Within r2SCAN, MoPt$_6$Au (space group P4/mmm) is found to have a nearest neighbours (Mo–Pt) of 2.73 Å, a nearest neighbours (Pt–Pt) of 2.73 Å and a nearest neighbours (Pt–Au) of 2.80 Å.
Within HSE06, FeSbTe (space group Pmn2$_1$) is found to have a calculated band gap of 0.00 eV.